Computed values

When the reaction Si-O + H2 → Si-H + H-O of one molecule with one Si-O bond in vitreous Zn2SiO4 (at a representative 1.61 Å Si–O bond, with the attacked Si coordinated by 4 O, and the leaving O by 1 Si and 2 Zn at 118° and 148° to that bond) is calculated with r²SCAN+rVV10 (remark: this method missed its lab check on reaction energies; a learned potential made the glass; the search is unsure in glasses with a metal; reducing the cations instead may be far more favourable; the attacked bond doesn't fully break), the energy change on reaction, starting from the free gas and the gas-free glass (negative when favoured) is 1.17 eV. When the etch step HF(g) → F (on 1 Ti) + H (on 1 O), with the surface's Ti-O parted (HF splitting its H-F bond, starting over Ti and O) on bare anatase TiO2(001) (periodic surface cell, 1.28 nm² in area) is calculated with ωB97M-V//r²SCAN+rVV10 (remark: not checked against measurements; the surface is metastable, as it has a lower form), the reaction energy relative to the separated reactants is -2.59 eV. We ran RPBE//rev-vdW-DF2 on the reaction N2H4* → NH2NH* + H* on Ru(0001) precovered with 1.3 COD per nm² (1.59 nm² cell, cod: 1,5-cyclooctadiene) (remark: not checked against measurements) and found that its ΔE_rxn (species adsorbed separately) is -0.61 eV. When Ni(C2H4)Cl* → NiCl* + C2H4* on Al-terminated NiAl(100) is calculated with optB88-vdW//rev-vdW-DF2 (remark: this method puts whole depositions too far uphill), the ΔE_rxn (species adsorbed separately) is -0.28 eV. When the reaction SiH2Cl* → SiH2* + Cl* (decomposition of an adsorbed fragment; the group's Cl moves to a surface Si atom that is three or more bonds from its site, and its Si atom bonds to a surface Si atom that is two bonds from its site) at the two atoms of one dimer (Si-SiH2Cl and Ge-Cl) on otherwise clean silicon (001)-(2×1) surface (slab model with a 2.36 nm² lateral cell) is calculated with RPBE//r²SCAN+rVV10 (remark: not checked against measurements; a state with two lone dangling bonds may have a lower, spin-polarized form; the reference surface relaxed to a lower form), the energy of reaction is -0.21 eV. When the reaction Al(CH3)Cl* → AlCl* + CH3* on Al/Ru-terminated RuAl(110) is calculated with RPBE//rev-vdW-DF2 (remark: this method puts whole depositions too far uphill), the ΔE_rxn (species adsorbed separately) is 0.04 eV. When the reaction CF2O* → CF2* + O* on Pt(111) is calculated with RPBE//rev-vdW-DF2 (remark: not checked against measurements), the ΔE_rxn (species adsorbed separately) is 1.08 eV. When the etch step *OH + *OH → *O + H2O(g) (H2O forming from OH and a neighbouring OH; once the site has reacted with 2 HCl) on adsorbate-free bixbyite In2O3(111) (simulation box with 1.78 nm² in-plane area) is calculated with HSE06-D3(BJ)//r²SCAN+rVV10 (remark: not checked against measurements; the initial surface may have a lower form; the product is barely a minimum), the reaction energy to the adsorbed products, before desorption is 1.49 eV. When the reaction Al(CH3)2Cl* + CuI* → Al(CH3)2ClI* + Cu* on Al/Cu-terminated θ-CuAl2(101) is calculated with optB88-vdW//rev-vdW-DF2 (remark: this method puts whole depositions too far uphill), the ΔE_rxn (species adsorbed separately) is 0.34 eV. When CH3CH2OH* → CH3CHOH* + H* on Rh(111) already carrying 3.0 × 10¹⁴ PF3/cm² (slab area 1.01 × 10⁻¹⁴ cm² per cell) is calculated with rev-vdW-DF2 (remark: not checked against measurements), the ΔE_rxn (species adsorbed separately) is -0.17 eV. When the ligand transfer F* + SiCl4 → Cl* + SiFCl3, which hands Cl to a top Al atom (originally bonded to 2 O and 2 F; already with 1 Cl in place of as many F) on surface-fluorinated α-Al2O3(0001), 10.2 F nm⁻² (periodic surface cell, 1.37 nm² in area) is calculated with HSE06-D3(BJ)//r²SCAN+rVV10 (remark: not checked against measurements; other bonds change too; the product has a lower form; the starting surface has a lower form), the energy change of reaction, separated reactants to products after desorption is 2.04 eV and the reaction energy of the product desorption step is 1.73 eV. We ran r²SCAN+rVV10 on the reaction Si-Si + H2 → Si-H + H-Si of one molecule with one Si-Si bond in a-SiOₓ (x = 1.5, Si44O66 model) (average of 2 typical bonds) (remark: this method missed its lab check on reaction energies; the glass is a bond-switching model) and found that its energy change on reaction, starting from the free gas and the gas-free glass (negative when favoured) is 0.55 eV. When dissociation of adsorbed Cu(CH3C(CH2)CH3) into adsorbed Cu and adsorbed CH3C(CH2)CH3 on the Al/Cu-terminated (001) surface of η2-CuAl, indexed with b < c < a is calculated with RPBE//rev-vdW-DF2 (remark: this method puts whole depositions too far uphill), the ΔE_rxn (species adsorbed separately) is 0.14 eV. When the etch step (*N)2(*NH)SiCl + HCl(g) → (*N)(*NH)SiCl2 + *NH (HCl breaking the Si-N back bond (to *N)) on (0001)-oriented β-Si3N4 capped with Cl and NH at respective areal densities of 6.0 and 6.0 per nm² (simulation box with 1.50 nm² in-plane area) is calculated with RPBE//r²SCAN+rVV10 (remark: not checked against measurements; the product is barely a minimum), the product energy relative to the separated reactants is 3.32 eV. When the reaction Zr(C2H5)I3* → Zr(C2H4)I3* + H* on Al-terminated D023-ZrAl3(110) is calculated with RPBE//rev-vdW-DF2 (remark: this method puts whole depositions too far uphill), the ΔE_rxn (species adsorbed separately) is 0.06 eV. When N2O* → NO* + N* on Mo(110) already carrying 1.7 × 10¹⁴ C6H6/cm² (slab area 1.75 × 10⁻¹⁴ cm² per cell) is calculated with rev-vdW-DF2 (remark: not checked against measurements; an adsorbed state may be short-lived; it may split as it lands), the ΔE_rxn (species adsorbed separately) is -2.16 eV. We ran rev-vdW-DF2 on the reaction SiH3CH3* → CH3* + SiH3* on Si-terminated C54-TiSi2(111) precovered with 1.7 C6H6 per nm² (1.82 nm² cell) (remark: not checked against measurements; an adsorbed state may be short-lived) and found that its ΔE_rxn (species adsorbed separately) is 0.08 eV. When the etch step (*N)(*O)2Si(NH2) + HF(g) → (*N)(*O)2SiF + NH3(g) (HF replacing NH2) on amorphous Si2N2O surface with 1.7 NH2/nm², 3.4 OH/nm² and 3.4 NH/nm² (central Si with r(Si–O) = 1.63, 1.64 Å and r(Si–N) = 1.71, 1.72 Å before reaction, scissile bond 1.71 Å, A_cell = 1.18 nm²) is calculated with r²SCAN+rVV10 (remark: not checked against measurements; its edge-sharing tetrahedra may be unusually reactive; one patch of a glass that a learned potential made; one site of one small amorphous model; the surface is metastable, as it has a lower form), the ΣE(isolated products) − ΣE(isolated reactants) is -0.92 eV, the E(adsorbed products) − E(separated reactants) is -1.46 eV and the energy required to desorb the volatile reaction product is 0.54 eV. We ran PBE0-D3(BJ) on r²SCAN+rVV10 geometries on the reaction Zr-O + HBr → Zr-Br + H-O of one molecule with one Zr-O bond in vitreous ZrO2 (average of 3 typical bonds) (remark: the same calculation in r2SCAN+rVV10 missed its lab check on reaction energies; a learned potential made the glass; the search is unsure in glasses with a metal; many such bonds gave no path; at some sites the attacked bond doesn't fully break; at some sites it includes a lasting rearrangement of the glass) and found that its energy change on reaction, starting from the free gas and the gas-free glass (negative when favoured) is 1.53 eV. When Si3H8* → SiH3SiHSiH3* + H* on Cl-precovered, Si-terminated NbSi2(10-12) (9.1 Cl/nm²) (slab area 1.53 × 10⁻¹⁴ cm² per cell) is calculated with RPBE//rev-vdW-DF2 (remark: not checked against measurements; the surface itself rearranges; an adsorbed state may be short-lived; it may split as it lands; the layer rearranges into a lower form than its reference; the layer rearranges into a higher form than its reference, and a lower one may exist; the layer has a lower arrangement that the search missed; the search may have missed a lower arrangement of the layer; may include a further rebuilding of the surface), the ΔE_rxn (species adsorbed separately) is 0.72 eV. We ran r²SCAN+rVV10//rev-vdW-DF2 on the reaction Hf(Cp)* → Hf* + (Cp)* on Si-terminated HfSi(210) (axes b < c < a) (remark: this method puts whole depositions too far uphill) and found that its ΔE_rxn (species adsorbed separately) is 1.83 eV. When the reaction HfCpNCl* → HfCpN* + Cl* on Hf/N-terminated HfN(100) is calculated with rev-vdW-DF2 (remark: this method puts whole depositions too far uphill), the ΔE_rxn (species adsorbed separately) is 0.40 eV. When the reaction Si2H6(g) → Si2H5* + H* (dissociative adsorption; Si2H5 goes to the Ge atom and H to the B atom) at the two atoms of one dimer (bare Ge and bare B) on clean Ge(001)-2×1 (2.56 nm² cell) is calculated with RPBE//r²SCAN+rVV10 (remark: not checked against measurements; one fragment hasn't reached its own site; other bonds change too), the reaction energy from separated reactants to product is 0.08 eV. When the Langmuir–Hinshelwood step SiH4* + Br* → SiH3* + HBr* on the Si-terminated (10-11) plane of hexagonal-phase MoSi2 is calculated with RPBE//rev-vdW-DF2 (remark: not checked against measurements; the surface itself rearranges), the ΔE_rxn (species adsorbed separately) is 0.60 eV.